Computed values

Within hybrid DFT (HSE06), SrZn2O3 in Immm is found to have a theoretical band gap of 3.0 eV.